Simulation summary

Task: estimate the HSE06 result for interstitial H near the interface of SiO2 on Si0.5Ge0.5(001) strained to Si (1.1 Å into the amorphous SiO2 from interface 2, bonded to 2 Si at charge +1, bonded to 1 Si at charge -1) (remark: one site in one model; its rebonding leaves an atom further out short of a bond; its depth differs with its charge; this method missed its lab check; includes rebonding).
Answer: optical (vertical) defect level for charge 0 → +1, referenced to the valence band edge of Si0.5Ge0.5 -0.15 eV, E(q = +1, geometry of q = 0) − E(q = +1, relaxed geometry) 0.32 eV and total mass-weighted displacement, +1/0 7.0 amu^½ Å